Computed values

According to PET-OMAD-S (machine-learned potential), W2MoSi6 (C222) (+2% isotropic strain within the (001) plane) has an energy difference ΔE with respect to the unstrained lattice of 11.61 meV atom⁻¹ and an average in-plane stress (tensile positive) of 6.701 GPa.

At the GGA-PBEsol level, zinc tin trioxide (C2/m) (-1% strain applied along the [010] axis) shows an energy difference ΔE with respect to the unstrained lattice of 0.919 meV atom⁻¹ and a stress along the uniaxial loading direction (positive for tension) of -2.256 GPa.

At the CHGNet 0.3.0 (machine-learned potential) level, WPt (Pmma) (-3% isotropic strain within the (100) plane) shows an energy difference ΔE with respect to the unstrained lattice of 34.22 meV atom⁻¹ and an average in-plane stress (tensile positive) of -12.53 GPa.

At the PET-OMat-S (machine-learned potential) level, MnZnO2 (Pmc21) (-3% isotropic strain within the (001) plane) shows an energy difference ΔE with respect to the unstrained lattice of 12.22 meV atom⁻¹ and an average in-plane stress (tensile positive) of -5.025 GPa.